Calculated properties

[RPBE] W-for-Mo substitution at the (114)[1-10] symmetric tilt grain boundary in MoSi2 with the C11b structure, one solute atom per 0.81 nm² (remark: not checked against measurements; the fracture surfaces are metastable): Rice-Wang ΔW_sep per solute, most favorable free-surface site on either side of the fracture (< 0 embrittling) = 0.03 eV
[PBE0-D3(BJ)//ωB97X-D3(BJ)] gas-phase ion-pair formation e⁻ + Ta(NtBu)(NMe2) → Ta(NtBu)⁻ + NMe2⁺ (rearranged) + e⁻ (remark: not checked against measurements): thermodynamic threshold energy at 0 K = 9.03 eV
[LAK on r2SCAN geometries] a-In-Ga-O (cation ratio In:Ga = 1:1), O atom (bonded to 3 Ga; 2.92 Å from the defect) at an O vacancy holding one H (charge +1; as H on metal; the missing O was bonded to 3 Ga; nearest metals Ga at 1.7 Å, Ga at 2.0 Å, Ga at 2.3 Å, Ga at 3.3 Å and In at 3.5 Å) (remark: such values missed their lab check; a learned potential made the glass): nuclear quadrupole coupling constant C_Q of ¹⁷O = 5.96 MHz
[r2SCAN+rVV10 on r2SCAN geometries] additional Sb atom dissolved in a-SiC:H (42% H), Fermi level at mid-gap (remark: not checked against measurements; the glass is a bond-switching model): most stable charge state = 0.00 e
[GGA-PBEsol] clean Ge(001)-2×1, band of the bend of GeH bonded to three Ge (2 modes per cell) at the reacting site after the step PH3(g) → PH2* + H* (at the two atoms of one dimer (bare Ge and bare Ge)), 2.6 nm² cell (remark: not checked against measurements; the product may have lower forms): IR intensity per cell from the dynamic dipole normal to the surface = 0.5 km/mol
[rev-vdW-DF2] Co(acac)3 adsorbed on Co/Si-terminated CoSi(100) precovered with 20.5 Co per nm², 1.56 nm² cell, acac: acetylacetonate: d_C–H of the adsorbed species = 1.19 Å
[rev-vdW-DF2] the reaction SiH2Cl2* → SiH2Cl* + Cl* on Ni-terminated δ-Ni2Si(100) (axes b < a < c) precovered with 22.9 Ni per nm², 1.05 nm² cell (remark: this method missed its lab check on clean surfaces' barriers; the path may rise further; only an estimate, as no saddle converged; further bonds break past the saddle): Ea of the reverse step, with the products adsorbed apart as the reference = 2.22 eV, transition-state energy referenced to the vapour-phase reactant = -0.93 eV
[DD-PBE0 on HSE06 geometries] 3C-GaP, defect pair of silicon on the gallium site and a missing phosphorus atom, charge -1, spin 1/2, about C1 symmetry, nucleus: Ga with 3 P at 2.39 to 2.41 Å, with the most spin (remark: a lower, rearranged state exists): Voronoi spin population of the atom = 0.368 electrons
[HISS] O vacancy in the interfacial region between Al2O3 and the As-terminated In0.5Ga0.5As(001) substrate, 4.6 Å into the amorphous Al2O3 from interface 2, the lower As-terminated (001) face of In0.5Ga0.5As against Al2O3, at a site bonded to 3 Al (remark: one site in one model; shallow levels aren't counted): stable charge from the valence band maximum to the conduction band minimum of In0.5Ga0.5As = 0.00 e
[rev-vdW-DF2] the reaction CH3CHCHC* → CH2CHCHC* + H* on Pt(111) (remark: this method missed its lab check; the barrier may be too low, as DFT didn't follow the whole path): activation energy from the adsorbed reactant = 0.76 eV
[HSE] undercoordinated Si atom with one dangling bond and one bond each to Ge, O and Si in the vicinity of the interface of SiO2 with strained Si0.5Ge0.5(001) lattice-matched to Si, 0.7 Å into the Si0.5Ge0.5 from interface 2, total charge 0, reaction: Si• + H2 → Si-H + H (remark: one path at one site in one model; this method missed its lab check): reaction energy from isolated reactants to isolated products = 1.21 eV
[r²SCAN] WSi2 (I4/mmm), He migration by the interstitial mechanism, at the highest saddle for diffusion in three dimensions, He next to 1 W: lower local-mode energy ħω_⊥ of helium transverse to the path (frozen host) = 77 meV, ħω of He (stiffer of two modes perpendicular to the path, fixed host) = 185 meV